Crystal & Symmetry & System & Method & Remark & Result \\
\hline
the reaction CHC* → CH* + C* on Sc/Si-terminated ScSi(010) (axes c < a < b) & - & - & rev-vdW-DF2 & not checked against measurements & reaction energy with each species adsorbed separately 0.60 eV \\
surface step CH$_{2}$C(C)CH* → CH$_{2}$CC* + CH* on Al-terminated ZrAl$_{3}$(110) with the D0₂₃ structure & - & - & rev-vdW-DF2 & - & breaking C–C bond length in the transition state 2.09 Å; magnitude of the TS imaginary frequency with the slab atoms held fixed 376 1/cm; total net Bader charge of the adsorbed species in the TS geometry -3.28 e; zero-point energy correction to the forward activation energy -0.07 eV \\
TiO2 & I41/amd & cleavage on the (001) plane, anatase structure, cut between atomic planes 1.58 Å apart, with O outermost on both sides & r²SCAN & - & cleavage stress σ at an opening of 0.15 Å (unrelaxed) 18.8 GPa; cleavage stress σ at an opening of 0.3 Å (unrelaxed) 24.6 GPa; cleavage stress σ at an opening of 0.36 Å (unrelaxed) 25.0 GPa; cleavage stress σ at an opening of 0.45 Å (unrelaxed) 24.3 GPa; cleavage stress σ at an opening of 0.6 Å (unrelaxed) 21.6 GPa; cleavage stress σ at an opening of 0.8 Å (unrelaxed) 16.8 GPa \\
beta-Ga2O3 & C2/m & Fe on Ga's site, octahedral Ga site, charge +1, 2 unpaired electrons & HSE & - & shortest Fe–O interatomic distance 1.85 Å; Fe–O stretching force constant for the nearest O atom 7.4 eV/Å²; Fe–O distance (2nd to 3rd nearest O atoms) 1.88 Å; radial force constant k$_{r}$ between Fe and each of the 2nd to 3rd closest neighbouring O atoms 7.6 eV/Å²; 4th shortest Fe–O interatomic distance 1.89 Å; bond-stretching force constant k between Fe and its 4th closest O atom 6.1 eV/Å² \\
reaction Ir(EtCp)(cod)* → Ir(cyclo[C(CHCH3)CHCHCHCH])(cod)* + H* on Ir(211) precovered with 7.7 NH per nm² & - & 1.82 nm² cell, cod: 1,5-cyclooctadiene & r²SCAN+rVV10//rev-vdW-DF2 & the same calculation in rev-vdW-DF2 missed its lab check on clean surfaces' barriers; an adsorbed state may be short-lived & reaction barrier measured from the adsorbed reactant 1.39 eV \\
rutile GeO2 & P42/mnm & Tc on Ge's site, charge +1, spin 1, about C2h symmetry, nucleus: O with 1 Tc at 1.91 Å and 2 Ge at 1.91 Å, 1.91 Å from the atom with the most spin, mean of 2 alike & r²SCAN on HSE06 geometries & the ground state is unsure & electric quadrupole interaction constant eQV_zz/h of O-17 4.17 MHz; spin-up minus spin-down electron count in the atom's Voronoi cell 0.006 electrons \\
(100) surface of LiF & - & ligand transfer F* + SnCl4 → Cl* + SnFCl3, which hands Cl to a top Li atom (originally bonded to 5 F), 1.18 nm² surface cell & r²SCAN+rVV10 & not checked against measurements & E$_{ads}$ before reaction (negative = bound) -0.57 eV; ΔE (separated reactants → separated products) 0.62 eV \\
HfZrO4 & Pc & F on O's site next to W on Hf's site, polar orthorhombic phase, Hf and Zr in alternate (001) planes, charge 0, spin 3/2, on the O site with 2 Hf and 1 Zr at a mean 2.11 Å, about C1 symmetry, nucleus: Zr with 7 O at 2.04 to 2.25 Å, 3.35 Å from the atom with the most spin & HSE & hardly checked against measurements for such a metal; the isotropic part is numerically unsure by about 3 MHz; the isotropic part lacks core polarization & ⁹¹Zr principal hyperfine coupling constant of smallest magnitude -5.77 MHz; intermediate-magnitude principal value of the ⁹¹Zr hyperfine tensor -6.45 MHz; largest-magnitude principal value of the ⁹¹Zr hyperfine tensor -6.92 MHz \\
periclase (magnesium monoxide) & - & gallium–titanium defect pair ($\mathrm{Ga_{Mg}}$–$\mathrm{Ti_{Mg}}$), global-minimum configuration found for each charge state & r²SCAN & not checked against measurements & relaxation volume for q = -1, E$_{F}$ at the VBM 15.6 Å³; relaxation volume of the defect with charge -1, electron chemical potential at the CBM 5.8 Å³ \\
Ba/W-codoped ZrO$_{2}$ in the antipolar Pbca phase, 3.12 cation% Ba and 3.12 cation% W & - & cell and ions relaxed to zero stress, single Zr$_{30}$BaWO$_{64}$ SQS cell & r²SCAN & not checked against measurements & energy relative to the polar o-phase (Pca2_1) -12.0 meV per formula unit \\
amorphous ZrO2 between TiN(001) electrodes with 5.2 more O per nm² & - & O atom (bonded to 1 Ti at 1.97 Å and 2 Zr at 2.09 to 2.10 Å; 0.4 Å from the defect's centre; 2.0 Å into the amorphous ZrO2 from the electrode's outer plane) at an O vacancy (2.0 Å into the amorphous ZrO2 from the electrode's outer plane) in a stack & PBEsol ΔSCF on r²SCAN geometries & atoms' shifts narrowly missed their lab check; one small model of the interface; includes a wider rearrangement of the stack; atoms move off their sites; the defect has rebonded away from its first site & ΔBE (O 1s, same atom, with defect minus without) 0.69 eV; initial-state component of the O 1s CLS vs. the same atom in the defect-free cell 0.50 eV; final-state contribution to the O 1s core-level shift relative to the same atom without the defect 0.19 eV \\
Re on Ni's site in amorphous Ni55W45 & - & mean over sites & r²SCAN & not checked against measurements; a learned potential made the glass & formation energy of the substitutional atom, bulk Re and Ni references 0.25 eV \\
C2H5 adsorbed on Ru(0001) precovered with 4.9 I per nm² & - & 1.02 nm² cell & RPBE//rev-vdW-DF2 & the same calculation in rev-vdW-DF2 missed its lab check on clean surfaces & ΔE$_{form}$ (ref. CH$_{4}$(g) and H$_{2}$(g)) 2.50 eV; change in adsorption energy relative to the clean surface (positive = weaker binding) 0.86 eV \\
amorphous In-Ga-Zn oxide (In:Ga:Zn = 1:4:1) & - & Zn atom (neighbours O at 1.94, 1.96, 2.01, 2.14 and 2.23 Å; nearest metal Ga at 2.75 Å), defect-free, quenched sample 6 & LAK ΔSCF on r²SCAN geometries & not checked against measurements; a learned potential made the glass & Zn 2p XPS binding energy shift vs. the mean over Zn atoms in the defect-free film -0.06 eV \\
bare AlN (10$\bar{1}$0) substrate & - & C atom (in C9H24HfN3; bonded to 2 H, N and C; one of 3 alike) of reacted Hf(NEtMe)4 (split into C9H24HfN3 (on Al and N) and C3H8N (on Al)), adsorbed at an areal density of 0.59/nm² & PBEsol ΔSCF on r²SCAN+rVV10 geometries & not checked against measurements; other products may be lower & E$_{B}$(C 1s) − E$_{B}$(C 1s of C bonded to 2 H, N and C in gas-phase Hf(NEtMe)4) -0.03 eV \\
aqueous half-reaction [Ce(C2H6O7P2)(H2O)7]²⁺ + e⁻ ⇌ [Ce(C2H6O7P2)(H2O)6]⁺ + H2O & - & ligand, in any protonation state: 1-hydroxyethane-1,1-diphosphonate & ωB97M-V/SMD//B3LYP-D4 with 12 explicit outer waters & the method's mean absolute error on like measurements is 0.19 V & standard reduction potential vs. SHE 1.96 V \\
a Ga dangling bond (backed by three N) with added Cl near the interface of SiO2 on GaN(1-100) & - & 0.6 Å into the GaN from interface 1 & HSE & one site in one model & total spin moment in charge state 0 0.00 μ_B; closest-neighbor bond length of the Cl atom, to Ga, charge state 0 2.147 Å; partial charge of the chlorine atom from intrinsic atomic orbitals, charge state 0 -0.22 e \\
niobium trialuminide & I4/mmm & vacancy-mediated migration of silicon, Al sublattice, paired with V_Al, rich limits at the elemental references or the onset of spontaneous vacancy formation, other compounds not considered & r²SCAN & this method missed its lab check; diffusion in real samples may be far faster & Nb-rich activation energy for diffusion via equilibrium vacancies 2.71 eV; Al-rich activation energy for diffusion via equilibrium vacancies 3.35 eV \\
cubic yttrium sesquioxide & - & silicon at the yttrium position ($\mathrm{Si_{Y}}$), charge +2, spin 1/2, on the Y site with 6 O at a mean 2.28 Å, about C1 symmetry, nucleus: Y with 6 O at 2.21 to 2.48 Å, 2.23 Å from the atom with the most spin & r²SCAN on HSE06 geometries & - & spin-up minus spin-down electron count in the atom's Voronoi cell -0.014 electrons \\
pristine Ti(0001) surface & - & reaction WF6 → WF5* + F* (dissociative adsorption), 1.19 nm² surface cell & rev-vdW-DF2//r²SCAN+rVV10 & not checked against measurements; its electronic state is in doubt; may bind too weakly, as it quenches the slab's magnetism in r2SCAN+rVV10; r2SCAN+rVV10's magnetism here may be an artefact & E$_{ads}$ before reaction (negative = bound) -2.41 eV \\
In-Ga-O in the amorphous phase (In:Ga at. ratio 1:1) & - & O atom (bonded to 2 In and 1 Ga; 2.90 Å from the defect) at an O vacancy holding one H (charge +1; as H on metal; the missing O was bonded to 2 In and 2 Ga; nearest metals Ga at 2.1 Å, In at 2.2 Å, Ga at 2.4 Å, In at 2.9 Å and In at 3.4 Å) & LAK on r²SCAN geometries & such values missed their lab check; a learned potential made the glass; the structure isn't a minimum in HSE06 & C_Q (e²qQ/h) of ¹⁷O 5.40 MHz \\
intermediate of the gas-phase abstraction WO2Cl2 + GeH3 → WO2Cl + GeH3Cl & - & doublet, with both the old and the new bonds, off the path & ωB97M-V//ωB97X-D3(BJ) & not checked against measurements; strong spin-orbit coupling is left out & ΔH_298 with respect to the isolated reactants -28.1 kJ/mol \\
bare Cu(100) surface & - & C atom (in CO; bonded to O, and to 4 Cu of the surface) of reacted W(CO)6 (split into C5O5W (on Cu) and CO (on Cu)), adsorbed at an areal density of 0.99/nm² & r²SCAN+rVV10 & other products may be lower & r(C-O) 1.19 Å; carbon–copper bond distance to the surface 2.10 Å; vertical distance above the highest heavy atom of the adsorbate-free surface 1.2 Å \\
zinc-blende aluminium arsenide & F$\bar{4}$3m & sulfur at the arsenic position ($\mathrm{S_{As}}$), charge +1, atom: As with 4 Al at 2.44 to 2.48 Å, 4.0 Å from the defect & r²SCAN ΔSCF & such values missed their lab check; one k-point can split like atoms by about 0.3 eV & As 3d core-level shift (CLS) referenced to the ideal bulk crystal 0.37 eV; initial-state As 3d binding-energy shift with respect to the pristine crystal 0.36 eV; screening contribution to the As 3d binding-energy shift with respect to the pristine crystal 0.01 eV \\